Task: estimate the HSE06 on r2SCAN geometries result for an O atom (bonded to 1 In and 2 Ga; 2.28 Å from the defect) at an O vacancy holding two H (charge +2; as one H on metal and a hydroxyl; the missing O was bonded to 1 In, 1 Ga and 2 Zn; nearest metals Ga at 1.8 Å, In at 2.1 Å, Zn at 2.4 Å, Zn at 2.5 Å and In at 3.5 Å) in amorphous InGaZnO4 (cooled at 270 K/ps) (remark: such values missed their lab check; a learned potential made the glass; the sign means little, as η is near 1).
Answer: ¹⁷O NMR quadrupolar coupling parameter C_Q 3.80 MHz